| compound | space group | theory | electronic density of states at the Fermi level N(EF) [per eV per atom] |
|---|---|---|---|
| Cu3SiS4 | I-42m | r2SCAN | 0.83 |